Relaxed structures from a DFT study of randomly placed Ag atoms on Ta sites in Ta (Im-3m); 3.0 per 100 lattice sites

They can include metastable forms, forms that only their symmetry keeps from distorting, and reference structures, such as a clean host or a free molecule. Many lattices were held, and may come from another functional. Learned potentials proposed many of the starting structures, and made any amorphous part.

A periodic cell (6 Ag and 194 Ta atoms), relaxed in PBEsol with the lattice free:
200
Lattice="-3.2708 -6.5434 -13.0826 3.2651 -13.0784 6.5384 -14.7262 -1.64 4.9098" pbc="T T T"
Ta -4.897 -8.18 -11.445
Ta -6.548 -9.818 -9.809
Ta -3.269 -9.818 -9.825
Ta -6.553 -6.547 -9.814
Ta -3.266 -6.545 -9.817
Ta -1.644 -14.719 -8.178
Ta -8.187 -11.457 -8.181
Ta -4.919 -11.453 -8.178
Ta -1.63 -11.441 -8.162
Ta -8.197 -8.185 -8.177
Ta -4.907 -8.177 -8.183
Ta -11.428 -8.134 -8.159
Ta -4.916 -4.907 -8.173
Ta -14.738 -8.145 -8.148
Ta -9.836 -13.126 -6.559
Ta -6.527 -13.115 -6.576
Ta -16.347 -9.819 -6.554
Ta -9.861 -9.787 -6.586
Ta -6.525 -9.79 -6.571
Ta -13.085 -6.559 -6.552
Ta -6.565 -16.365 -6.538
Ta -3.279 -16.36 -6.54
Ta -13.084 -13.077 -6.547
Ta -3.289 -13.083 -6.54
Ta -13.061 -9.818 -6.524
Ta -3.283 -9.815 -6.536
Ta -6.551 -6.554 -6.533
Ta -9.812 -6.539 -6.53
Ta -3.273 -6.544 -6.544
Ta -8.2 -18.001 -4.867
Ta -4.924 -17.998 -4.904
Ta -1.64 -17.993 -4.916
Ta -14.732 -14.716 -4.914
Ta -11.445 -14.72 -4.9
Ta -8.188 -14.715 -4.899
Ta -4.921 -14.722 -4.906
Ta -1.659 -14.713 -4.908
Ta -4.902 -11.45 -4.922
Ta -14.734 -11.45 -4.923
Ta -11.463 -11.447 -4.913
Ag -8.192 -11.448 -4.906
Ta -1.625 -11.448 -4.908
Ta -14.719 -8.176 -4.915
Ta -11.456 -8.184 -4.909
Ta -8.18 -8.173 -4.903
Ta -4.916 -8.184 -4.907
Ta -1.644 -8.184 -4.912
Ta -8.194 -4.907 -4.907
Ta -4.912 -4.906 -4.9
Ta -1.625 -4.902 -4.899
Ta -13.093 -16.358 -3.271
Ta -6.558 -16.353 -3.276
Ta -3.283 -16.35 -3.274
Ta -9.811 -16.346 -3.293
Ta 0.001 -16.348 -3.278
Ta -13.095 -13.074 -3.278
Ta -3.289 -13.078 -3.264
Ta 0.001 -13.08 -3.274
Ta -16.356 -9.815 -3.267
Ta -13.08 -9.823 -3.255
Ta -3.285 -9.821 -3.269
Ta -16.364 -6.554 -3.265
Ta -9.808 -6.559 -3.264
Ta -6.556 -6.551 -3.277
Ta -13.08 -6.533 -3.296
Ta -3.269 -6.538 -3.267
Ta -6.551 -3.263 -3.261
Ta -3.268 -3.276 -3.269
Ta -9.847 -19.599 -3.236
Ta -6.512 -19.603 -3.244
Ta -9.847 -13.118 -3.237
Ta -6.514 -13.098 -3.25
Ta -9.85 -9.787 -3.243
Ta -6.517 -9.795 -3.23
Ta -11.485 -18.015 -1.656
Ta -8.161 -18.032 -1.675
Ta -11.487 -14.698 -1.658
Ta -8.167 -14.698 -1.679
Ta -4.918 -11.451 -1.652
Ta -14.721 -17.994 -1.632
Ta -4.912 -17.973 -1.627
Ta -14.719 -14.722 -1.631
Ta -4.914 -14.723 -1.626
Ta -1.641 -14.719 -1.644
Ta -14.725 -11.451 -1.633
Ta -11.445 -11.455 -1.634
Ta -8.184 -11.454 -1.614
Ta -1.647 -11.448 -1.632
Ta -14.714 -8.174 -1.629
Ta -11.459 -8.172 -1.619
Ta -8.191 -8.178 -1.641
Ta -4.91 -8.18 -1.617
Ta -1.632 -8.171 -1.642
Ta -14.717 -4.909 -1.633
Ta -11.46 -4.909 -1.636
Ta -8.181 -4.9 -1.615
Ta -4.922 -4.917 -1.647
Ta -1.648 -4.904 -1.63
Ta -1.649 -1.645 -1.636
Ta -13.094 -19.614 0.009
Ta -13.098 -16.356 -0.005
Ag -9.808 -16.352 -0.001
Ta -6.542 -16.343 0.008
Ta -3.271 -16.343 0.001
Ta -0.006 -16.349 0.003
Ta -13.088 -13.088 -0.001
Ta -9.809 -13.07 -0.003
Ta -6.593 -13.112 -0.036
Ta -3.25 -13.102 -0.028
Ta -0.011 -13.079 0.005
Ta -13.089 -9.808 0.008
Ta -9.806 -9.805 -0.007
Ta -6.583 -9.787 -0.03
Ta -3.253 -9.789 -0.026
Ta -0.004 -9.806 -0.006
Ta -13.099 -6.555 -0.014
Ta -0.029 -6.568 0.026
Ta -9.822 -6.525 0.016
Ta -6.544 -6.548 0.005
Ta -3.272 -6.55 0.004
Ta -9.831 -3.294 -0.025
Ta -6.526 -3.311 -0.023
Ta -3.276 -3.273 0.003
Ta -0.011 -3.243 0.024
Ta -4.925 -14.73 1.614
Ta -1.65 -14.709 1.64
Ta 1.627 -14.709 1.632
Ta -8.198 -11.452 1.645
Ag -4.924 -11.453 1.63
Ta -14.722 -11.445 1.644
Ta -11.471 -11.446 1.634
Ta -1.634 -11.449 1.637
Ta -14.761 -8.21 1.616
Ta -11.424 -8.197 1.613
Ta -8.191 -8.175 1.647
Ta -4.918 -8.168 1.634
Ta -1.653 -8.185 1.641
Ta -14.743 -4.881 1.614
Ta -11.455 -4.907 1.58
Ta -8.169 -4.925 1.621
Ta -4.924 -4.889 1.622
Ta -1.634 -4.903 1.63
Ag -8.178 -1.631 1.642
Ta -4.906 -1.647 1.646
Ta -11.48 -18.016 1.667
Ta -8.154 -18.015 1.662
Ta -11.48 -14.689 1.662
Ta -8.144 -14.68 1.663
Ta -13.09 -16.352 3.27
Ta -9.819 -16.349 3.277
Ta -6.553 -16.343 3.26
Ta -13.098 -13.092 3.28
Ta -9.813 -13.084 3.26
Ta -6.567 -13.102 3.312
Ta -3.265 -13.112 3.314
Ta -0.018 -13.08 3.269
Ta -13.092 -9.827 3.267
Ta -9.817 -9.824 3.272
Ta -6.577 -9.784 3.3
Ta -3.26 -9.789 3.296
Ta -0.017 -9.81 3.268
Ag -13.095 -6.548 3.271
Ta -9.81 -6.535 3.261
Ta -6.535 -6.534 3.275
Ta -3.285 -6.547 3.276
Ta 0.004 -6.535 3.253
Ta -13.082 -3.261 3.264
Ag -9.805 -3.27 3.284
Ta -6.517 -3.308 3.306
Ta -11.45 -14.723 4.893
Ta -8.189 -14.727 4.922
Ta -4.928 -14.72 4.897
Ta -1.648 -14.725 4.919
Ta -4.922 -11.458 4.925
Ta 1.633 -11.451 4.904
Ta -11.459 -11.443 4.906
Ta -8.191 -11.437 4.892
Ta -1.649 -11.44 4.901
Ta -11.429 -8.191 4.925
Ta -8.208 -8.167 4.902
Ta -4.916 -8.186 4.906
Ta -1.631 -8.18 4.904
Ta -8.148 -4.936 4.939
Ta -14.708 -1.654 4.902
Ta -11.439 -4.892 4.953
Ta -13.071 -13.089 6.55
Ta -9.822 -13.075 6.538
Ta -6.586 -13.053 6.509
Ta -3.273 -13.06 6.513
Ta -0.017 -13.085 6.543
Ta -13.089 -9.809 6.534
Ta -9.816 -9.815 6.549
Ta -6.547 -9.819 6.522
Ta -9.808 -16.354 6.569
Ta -13.094 -6.547 6.555
Ta -11.449 -14.736 8.191
Ta -8.199 -14.705 8.159
Ta -8.18 -11.459 8.182
Ta -11.456 -11.449 8.176
Ta -9.816 -13.082 9.805

A periodic cell (6 Ag and 194 Ta atoms), relaxed in PBEsol with the lattice free:
200
Lattice="-0.0088 -6.5332 -13.0857 -13.0924 -6.5468 3.2694 -6.5451 13.0833 -6.5554" pbc="T T T"
Ta -8.213 4.886 -18.035
Ta -6.554 3.25 -16.364
Ta -13.094 3.269 -16.372
Ta -9.822 3.28 -16.368
Ag -6.553 6.546 -16.369
Ta -17.98 1.666 -14.769
Ta -17.992 -1.654 -14.749
Ta -14.738 -1.648 -14.738
Ta -11.467 -1.63 -14.732
Ta -8.204 -1.633 -14.727
Ag -4.928 -1.631 -14.724
Ta -14.744 1.628 -14.731
Ta -11.454 1.634 -14.74
Ta -8.184 1.638 -14.745
Ta -4.924 1.662 -14.728
Ta -11.452 4.908 -14.738
Ta -8.218 4.881 -14.708
Ta -9.831 -6.523 -13.086
Ta -3.282 -6.526 -13.081
Ta -16.378 -3.276 -13.102
Ta -13.095 -3.271 -13.097
Ta -9.818 -3.263 -13.083
Ta -6.596 -3.284 -13.05
Ta -3.268 -3.276 -13.069
Ta -16.355 -0.002 -13.099
Ta -13.089 0.005 -13.108
Ta -9.821 -0.004 -13.085
Ta -6.582 0.045 -13.06
Ta -3.26 0.033 -13.06
Ta -16.376 3.265 -13.101
Ta -13.093 3.272 -13.101
Ta -9.824 3.261 -13.093
Ta -6.549 3.276 -13.094
Ta -9.816 6.544 -13.113
Ta -6.554 6.548 -13.091
Ta -6.547 9.803 -13.11
Ta -11.453 -8.161 -11.451
Ta -4.907 -8.166 -11.45
Ta -11.494 -4.932 -11.487
Ta -8.17 -4.933 -11.476
Ta -1.666 -4.881 -11.468
Ta -14.734 -1.631 -11.46
Ta -11.505 -1.616 -11.498
Ta -8.159 -1.597 -11.473
Ta -1.649 -1.631 -11.454
Ta -14.738 1.631 -11.476
Ta -8.201 1.648 -11.452
Ta -14.736 4.901 -11.468
Ta -11.464 4.916 -11.462
Ta -8.18 4.904 -11.453
Ta -4.911 4.915 -11.484
Ta -8.182 8.174 -11.472
Ta -14.726 -8.174 -11.45
Ta -8.195 -8.166 -11.448
Ta -14.738 -4.904 -11.445
Ta -4.921 -4.889 -11.448
Ta -17.972 -1.647 -11.437
Ta -4.927 -1.627 -11.441
Ta -11.45 1.624 -11.443
Ta -4.926 1.642 -11.446
Ta -17.973 1.66 -11.437
Ta -13.108 -9.814 -9.814
Ta -9.82 -9.82 -9.823
Ta -13.107 -6.534 -9.823
Ta -9.828 -6.549 -9.817
Ta -6.571 -6.522 -9.817
Ta -3.295 -6.534 -9.814
Ta -16.38 -3.283 -9.818
Ta -13.111 -3.267 -9.827
Ag -9.829 -3.263 -9.825
Ta -3.266 -3.265 -9.821
Ta -6.548 -3.245 -9.822
Ta -16.368 0.004 -9.823
Ta -13.089 -0.006 -9.826
Ta -9.862 -0.002 -9.848
Ta -6.548 -0.013 -9.838
Ta -3.295 0.011 -9.824
Ta -16.358 3.272 -9.817
Ta -13.081 3.265 -9.81
Ta -9.841 3.301 -9.85
Ta -6.518 3.313 -9.844
Ta -3.287 3.288 -9.817
Ta -9.821 6.518 -9.817
Ta -6.533 6.546 -9.816
Ta -13.106 6.554 -9.837
Ta -6.537 9.807 -9.82
Ta -11.465 -8.176 -8.184
Ta -8.193 -8.163 -8.184
Ta -14.726 -4.894 -8.182
Ta -11.496 -4.929 -8.156
Ta -8.162 -4.935 -8.158
Ta -4.915 -4.896 -8.188
Ta -1.676 -4.87 -8.153
Ta -14.726 -1.625 -8.183
Ta -11.465 -1.599 -8.171
Ta -4.938 -1.617 -8.168
Ta -1.641 -1.633 -8.189
Ta -18.001 1.628 -8.193
Ta -14.728 1.635 -8.2
Ta -11.473 1.609 -8.199
Ag -8.181 1.642 -8.185
Ta -4.91 1.652 -8.175
Ta -18.008 4.907 -8.201
Ta -14.719 4.89 -8.185
Ta -11.473 4.934 -8.233
Ta -8.151 4.93 -8.213
Ta -4.919 4.91 -8.199
Ta -11.448 8.167 -8.189
Ta -8.195 8.172 -8.183
Ta -4.926 8.174 -8.188
Ta -8.169 -1.611 -8.142
Ta -9.825 -6.528 -6.556
Ta -13.093 -3.262 -6.553
Ta -6.561 -3.253 -6.561
Ta -16.39 -0.03 -6.584
Ta -13.066 -0.003 -6.568
Ta -3.289 0.006 -6.553
Ta -16.405 3.29 -6.578
Ta -13.07 3.284 -6.591
Ta -16.357 6.524 -6.552
Ta -13.082 6.512 -6.558
Ta -9.804 6.542 -6.563
Ta -9.821 9.815 -6.558
Ta -6.537 9.813 -6.553
Ta -13.102 -9.795 -6.549
Ta -13.107 -6.533 -6.544
Ta -6.544 -6.547 -6.544
Ta -9.817 -3.264 -6.541
Ta -3.285 -3.26 -6.543
Ta -9.852 -0.016 -6.535
Ta -6.514 -0.01 -6.502
Ag -9.812 3.279 -6.547
Ta -6.52 3.305 -6.524
Ta -3.277 3.28 -6.543
Ta -6.54 6.525 -6.545
Ta -11.455 -8.187 -4.915
Ta -14.721 -4.919 -4.915
Ta -11.46 -4.9 -4.926
Ta -8.187 -4.897 -4.919
Ta -4.917 -4.904 -4.915
Ta -14.735 -1.647 -4.918
Ta -11.466 -1.628 -4.913
Ta -8.192 -1.614 -4.924
Ta -4.9 -1.645 -4.902
Ta -1.64 -1.634 -4.903
Ag -14.733 1.627 -4.914
Ta -11.463 1.591 -4.88
Ta -8.157 1.611 -4.9
Ta -4.93 1.646 -4.913
Ta -1.638 1.633 -4.913
Ta -17.994 4.891 -4.916
Ta -14.713 4.904 -4.924
Ta -11.469 4.903 -4.9
Ta -8.136 4.932 -4.881
Ta -4.92 4.904 -4.904
Ta -14.722 8.182 -4.922
Ta -11.447 8.156 -4.917
Ta -8.187 8.18 -4.923
Ta -4.906 8.179 -4.914
Ta -13.095 -6.54 -3.274
Ta -9.816 -6.548 -3.274
Ta -13.096 -3.26 -3.282
Ta -9.824 -3.269 -3.265
Ta -6.553 -3.273 -3.271
Ta -3.27 -3.268 -3.276
Ta -9.827 0.009 -3.291
Ta -6.547 0.001 -3.268
Ta -3.278 0.015 -3.269
Ta -6.588 3.249 -3.317
Ta -3.246 3.241 -3.297
Ta -16.386 3.28 -3.262
Ta -13.063 3.284 -3.271
Ta -9.813 3.262 -3.29
Ta -16.365 6.525 -3.288
Ta -13.088 6.525 -3.284
Ta -9.811 6.522 -3.288
Ta -6.564 6.57 -3.295
Ta -16.406 -0.035 -3.249
Ta -13.076 -0.042 -3.243
Ta -11.456 -4.906 -1.635
Ta -8.183 -4.912 -1.635
Ta -14.736 -1.631 -1.644
Ta -11.449 -1.647 -1.631
Ta -8.187 -1.629 -1.642
Ta -4.919 -1.642 -1.635
Ta -1.634 -1.639 -1.627
Ta -14.729 1.636 -1.639
Ta -11.459 1.633 -1.65
Ta -8.191 1.647 -1.631
Ta -4.91 1.627 -1.634
Ta -1.642 1.641 -1.631
Ta -13.095 -6.546 -0.011
Ta -13.105 -3.273 0.003
Ta -9.821 -3.276 -0.003
Ta -6.545 -3.273 0.005
Ta -16.337 0.022 -0.038
Ta -13.106 -0.007 -0.015
Ta -6.539 0.006 -0.011
Ta -11.457 -4.915 1.644
Ta -13.091 -6.548 3.251

A periodic cell (6 Ag and 194 Ta atoms), relaxed in PBEsol with the lattice free:
200
Lattice="0.0063 -6.5452 13.0852 -0.004 -13.0791 -6.5368 16.3604 0.0008 0.0083" pbc="T T T"
Ta 8.17 -11.475 -4.886
Ta 1.643 -11.437 -4.896
Ta 4.893 -11.408 -4.911
Ta 11.447 -11.444 -4.904
Ta 14.717 -11.442 -4.888
Ta 0.005 -13.083 -3.269
Ta 9.826 -13.06 -3.289
Ta 13.061 -13.09 -3.263
Ta 6.541 -13.035 -3.282
Ta 0.006 -9.803 -3.27
Ta 3.275 -9.828 -3.268
Ta 6.535 -9.808 -3.265
Ta 9.805 -9.807 -3.265
Ta 13.08 -9.807 -3.26
Ag 3.272 -6.536 -3.258
Ta 16.345 -6.538 -3.257
Ta 3.257 -13.069 -3.247
Ta 6.528 -6.568 -3.222
Ta 9.847 -6.559 -3.234
Ta 1.632 -14.713 -1.643
Ta 4.92 -14.727 -1.646
Ag 8.188 -14.717 -1.623
Ta 11.469 -14.691 -1.6
Ta 14.723 -14.716 -1.63
Ta 4.918 -11.458 -1.649
Ta 11.438 -11.466 -1.633
Ta 14.727 -11.451 -1.634
Ta 1.638 -11.434 -1.631
Ta 8.194 -11.43 -1.634
Ta 1.607 -8.206 -1.605
Ta 4.922 -8.216 -1.589
Ta 11.449 -8.172 -1.619
Ta 14.732 -8.169 -1.63
Ta 8.164 -8.142 -1.639
Ta 1.598 -4.889 -1.61
Ta 4.944 -4.872 -1.615
Ta 8.149 -4.935 -1.605
Ta 11.469 -4.932 -1.582
Ta 14.717 -4.899 -1.625
Ta 0.003 -16.344 -0.001
Ta 0.002 -13.087 -0.003
Ta 3.299 -13.099 -0.012
Ta 6.533 -13.072 0.006
Ta 9.854 -13.06 0.04
Ta 13.086 -13.073 0.018
Ta 3.28 -9.811 -0.006
Ta 6.557 -9.833 0.012
Ta 9.809 -9.816 0
Ta 13.081 -9.804 0.006
Ta 16.358 -9.82 0.021
Ta 6.522 -6.553 0.001
Ta 13.099 -6.552 0.017
Ta 0.001 -6.536 0.002
Ta 3.272 -6.525 0.02
Ta 9.808 -6.524 0.003
Ta 3.244 -3.309 -0.044
Ta 6.578 -3.287 -0.007
Ta 9.781 -3.263 0.013
Ta 13.063 -3.27 0.008
Ta 16.358 -3.258 0.019
Ta 0.011 -0.006 0.001
Ta 9.795 -0.015 0.02
Ta 1.645 -14.715 1.637
Ta 4.931 -14.719 1.647
Ta 11.443 -14.722 1.627
Ta 14.721 -14.723 1.645
Ta 1.649 -11.452 1.635
Ta 8.18 -11.464 1.614
Ta 4.908 -11.445 1.642
Ta 14.729 -11.449 1.646
Ta 1.642 -8.178 1.633
Ta 4.918 -8.191 1.635
Ta 8.186 -8.169 1.644
Ta 11.438 -8.163 1.647
Ta 14.719 -8.167 1.647
Ta 1.648 -4.902 1.63
Ta 4.905 -4.925 1.621
Ta 8.149 -4.912 1.617
Ta 11.46 -4.92 1.617
Ta 14.714 -4.898 1.645
Ta 1.631 -1.634 1.633
Ag 4.894 -1.646 1.616
Ta 8.159 -1.612 1.607
Ta 11.48 -1.604 1.607
Ta 14.696 -1.64 1.642
Ta 8.193 -14.732 1.653
Ta 11.456 -11.436 1.656
Ta 0.009 -16.355 3.278
Ta 3.279 -16.35 3.275
Ta 6.548 -16.348 3.275
Ta 9.806 -16.33 3.284
Ta 13.089 -16.35 3.278
Ta 0.001 -13.083 3.275
Ta 3.288 -13.086 3.258
Ta 6.556 -13.085 3.279
Ta 9.817 -13.083 3.281
Ta 13.084 -13.082 3.284
Ta 0.008 -9.809 3.277
Ta 3.276 -9.816 3.279
Ta 6.548 -9.817 3.282
Ta 9.809 -9.836 3.277
Ta 13.089 -9.815 3.282
Ta 0 -6.538 3.266
Ta 3.28 -6.534 3.288
Ta 6.561 -6.515 3.27
Ta 9.805 -6.549 3.283
Ta 13.072 -6.527 3.283
Ta 0.032 -3.27 3.264
Ta 3.254 -3.29 3.294
Ta 6.546 -3.318 3.275
Ag 9.82 -3.272 3.271
Ta 13.093 -3.259 3.287
Ta 1.641 -17.978 4.906
Ta 4.916 -17.989 4.921
Ta 8.188 -17.984 4.906
Ta 11.436 -18.004 4.917
Ta 14.724 -17.995 4.92
Ta 1.649 -14.71 4.927
Ta 4.909 -14.717 4.918
Ta 8.181 -14.704 4.944
Ta 11.46 -14.732 4.906
Ta 14.733 -14.71 4.923
Ta 1.652 -11.457 4.926
Ta 4.925 -11.45 4.935
Ta 8.194 -11.439 4.908
Ta 11.443 -11.444 4.933
Ta 14.724 -11.447 4.922
Ta 1.643 -8.181 4.911
Ta 4.902 -8.168 4.896
Ta 8.185 -8.184 4.921
Ta 11.454 -8.162 4.91
Ta 14.728 -8.18 4.919
Ta 1.641 -4.906 4.906
Ta 4.936 -4.897 4.897
Ta 8.173 -4.942 4.944
Ta 11.479 -4.93 4.944
Ta 14.713 -4.899 4.91
Ta 3.237 -19.603 6.515
Ta 6.543 -19.579 6.535
Ta 13.101 -19.611 6.547
Ta 3.292 -13.074 6.547
Ta 9.857 -13.108 6.527
Ta 13.088 -13.089 6.547
Ta 6.537 -9.769 6.512
Ta 9.846 -9.783 6.526
Ta 0.005 -6.545 6.545
Ta 3.28 -6.542 6.542
Ta 6.535 -6.546 6.549
Ta 9.814 -6.543 6.548
Ta 3.299 -3.266 6.523
Ta 13.073 -3.273 6.54
Ta 16.359 -16.359 6.55
Ta 3.284 -16.347 6.566
Ta 6.559 -16.35 6.554
Ta 9.81 -16.341 6.561
Ta 13.084 -16.35 6.559
Ta 0.006 -13.078 6.559
Ta 6.535 -13.096 6.552
Ta 3.29 -9.821 6.561
Ta 13.071 -9.815 6.565
Ta 16.355 -9.812 6.551
Ta 13.108 -6.543 6.552
Ta 6.529 -3.31 6.557
Ta 9.845 -3.3 6.572
Ta 1.613 -14.745 8.157
Ta 4.945 -14.71 8.165
Ta 8.184 -14.72 8.206
Ta 11.442 -14.701 8.196
Ta 14.735 -14.713 8.197
Ta 11.47 -11.469 8.166
Ta 1.605 -11.422 8.159
Ta 4.936 -11.41 8.168
Ag 8.187 -11.447 8.189
Ta 14.736 -11.448 8.2
Ta 1.647 -8.194 8.191
Ta 4.936 -8.196 8.171
Ta 8.16 -8.156 8.166
Ta 11.473 -8.153 8.155
Ta 14.712 -8.182 8.193
Ta 1.646 -4.906 8.177
Ta 4.907 -4.917 8.192
Ta 8.187 -4.902 8.172
Ta 11.454 -4.923 8.189
Ta 14.728 -4.907 8.185
Ta 13.053 -13.071 9.825
Ta 0.027 -9.818 9.819
Ta 3.279 -9.805 9.825
Ag 9.817 -9.808 9.833
Ta 13.092 -9.824 9.815
Ta 6.56 -6.565 9.827
Ta 13.071 -6.559 9.817
Ta 3.284 -6.534 9.818
Ta 9.807 -6.541 9.814
Ta 16.359 -6.548 9.828
Ta 6.521 -9.794 9.854
Ta 1.648 -8.19 11.446
Ta 4.91 -8.184 11.444
Ta 8.144 -8.161 11.493
Ta 11.461 -8.162 11.49
Ta 14.714 -8.188 11.453
